r2SCAN molecular dynamics run on bare TiN(100) slab, one impact of a neutral 50 eV Ar atom, incident at 75° from the normal, on a line that passes 1.63 Å from N at the top and 1.45 Å from Ti 0.2 Å below the top, slab at 0 K (remark: one trajectory, not a mean) finished: greatest depth of the Ar (below the host's highest atom, negative above it) = -1.76 Å, closest approach of the projectile to any N atom = 1.98 Å, closest approach of the projectile to any Ti atom = 2.09 Å, greatest recoil energy of any of the slab's Ti atoms = 0.63 eV, greatest recoil energy of any of the slab's N atoms = 1.58 eV
r2SCAN molecular dynamics run on Mo(110), with half a layer of O in threefold hollows (2×1), one impact of a neutral 50 eV Ar atom, incident along the normal, aimed at a point 0.1 Å from the middle of the widest gap between the top atoms, on a line that passes 1.57 Å from Mo 0.1 Å below the top and 1.60 Å from Mo 0.1 Å below the top, slab at 0 K (remark: one trajectory, not a mean) finished: greatest depth of the Ar (below the host's highest atom, negative above it) = 0.98 Å, closest approach of the projectile to any Mo atom = 1.47 Å, closest approach of the projectile to any O atom = 2.54 Å, greatest recoil energy of any of the slab's Mo atoms = 18.74 eV, greatest recoil energy of any of the slab's O atoms = 0.82 eV
r2SCAN molecular dynamics run on Si(110), with one H on each top Si atom, one impact of a neutral 25 eV Ar atom, incident along the normal, aimed at a point 0.1 Å from the highest Si atom, on a line that passes 0.91 Å from H 1.2 Å above the top and 0.10 Å from Si at the top, slab at 0 K (remark: one trajectory, not a mean) finished: greatest depth of the Ar (below the host's highest atom, negative above it) = -0.91 Å, closest approach of the projectile to any H atom = 1.93 Å, closest approach of the projectile to any Si atom = 1.56 Å, greatest recoil energy of any of the slab's Si atoms = 11.55 eV, greatest recoil energy of any of the slab's H atoms = 1.72 eV
r2SCAN molecular dynamics run on 4H-SiC(0001), with one H on each top Si atom, one impact of a neutral 25 eV Ar atom, incident along the normal, aimed at a point 0.1 Å from the highest Si atom, on a line that passes 0.10 Å from H 1.5 Å above the top and 0.10 Å from Si at the top, slab at 0 K (remark: one trajectory, not a mean) finished: greatest depth of the Ar (below the host's highest atom, negative above it) = -0.58 Å, closest approach of the projectile to any C atom = 2.25 Å, closest approach of the projectile to any H atom = 1.28 Å, closest approach of the projectile to any Si atom = 1.92 Å, greatest recoil energy of any of the slab's C atoms = 1.16 eV, greatest recoil energy of any of the slab's Si atoms = 3.41 eV